First-principles data

Task: estimate the GGA-PBEsol result for a cluster of 6 In atoms on a MoS2 monolayer (prior to any reaction with the substrate) (remark: the same calculation in r2SCAN+rVV10 missed its lab check; a larger cell may hold a lower, longer shape).
Answer: energy of the heaped or upright form less the flat-lying form -0.18 eV

Q: What does transition-state theory on rev-vdW-DF2//r2SCAN+rVV10 give for tricarbonyl(trimethylenemethane)ruthenium adsorbed on a full inhibitor layer of pyridine (bound by pyridine → C5H4N* + ½ H2; 4.6 per nm²), less one molecule per cell, on bare Mo(110) (1.54 nm² cell, gas at 10 Pa) (remark: not checked against measurements; with estimated vibrations)?
A: The log10 of the equilibrium site occupancy (fraction of sites) by the intact molecule at 250 °C, neglecting reactions is -10.2.

Q: What does ωB97X-D3(BJ) give for gaseous ZnMe2(PH3)⁺ (doublet, cation of: dimethyl(phosphine)zinc)?
A: The Hirshfeld partial charge on zinc is 0.50 e, the least positive partial charge on a single methyl ligand from Hirshfeld population analysis is -0.07 e, the q_max (Hirshfeld, single CH3 ligand) is 0.15 e, the total Hirshfeld charge q of the PH3 moiety is 0.43 e, the Hirshfeld spin population on the Zn atom is 0.13 and the minimum stockholder (Hirshfeld) spin population summed over the atoms of one methyl ligand is 0.18.

Q: What does RPBE give for hafnium replacing nickel in B2 nickel monoaluminide (space group Pm-3m, cubic) (remark: not checked against measurements)?
A: The diagonal component of the isotropic elastic dipole tensor, P11 = P22 = P33 (positive for lattice expansion) is 15.7 eV.